GGA-PBEsol gives Ag substituting for Ni (site 1 of 4) in Fe6PtPdNi4 (space group P4mm) (12.5% Ag) a DOS within ~0.4 eV of E_F of 0.798 states/eV per atom, a spin polarisation of the electronic states near the Fermi level of -47.47 %, a total magnetic moment per cell of 38.38 Bohr magnetons and a maximum local spin moment of 2.789 Bohr magnetons.